First-principles data

BiCuTe₂ (P3m1, No. 156), (0001) surface plane by r2SCAN+rVV10 => E_surf 0.3 J/m^2
ScGeSe₃ (Cmc2₁, No. 36), (010) surface plane by r2SCAN+rVV10 => E_surf 0.1 J/m^2